Computed values

Task: estimate the r2SCAN meta-GGA result for Zn2SnO4 (P4122) with Ge on 12.5% of the Sn sites (1.5×10²¹ cm⁻³) (periodic array of neutral dopants, at the undoped r2SCAN lattice, no spin-orbit coupling) (remark: not checked against measurements).
Answer: calculated band gap of the pristine host 2.006 eV and calculated HOMO–LUMO gap of the doped supercell over the sampled k-points 1.952 eV

Task: estimate the TASK on r²SCAN geometries result for Te-doped Si3Ge (P-4m2, 3.12% of Ge sites substituted, 3.8×10²⁰ cm⁻³) (ordered alloy, periodic array of neutral dopants, at the undoped r2SCAN lattice, no spin-orbit coupling) (remark: not checked against measurements).
Answer: calculated band gap of the pristine host 0.757 eV

Q: What does HSE06 on r²SCAN geometries give for Mg-doped Si3Ge (P-4m2, 6.25% of Ge sites substituted, 7.5×10²⁰ cm⁻³) (ordered alloy, periodic array of neutral dopants, at the undoped r2SCAN lattice, no spin-orbit coupling) (remark: not checked against measurements)?
A: The calculated band gap of the pristine host is 0.908 eV.

Q: What does HSE06 on r²SCAN geometries give for molybdenum-doped rutile GeO2 (P42/mnm), 6.25% Ge-site substitution, 2.2×10²¹ cm⁻³ (periodic array of neutral dopants, at the undoped r2SCAN lattice, no spin-orbit coupling) (remark: not checked against measurements)?
A: The calculated band gap of the pristine host is 3.719 eV.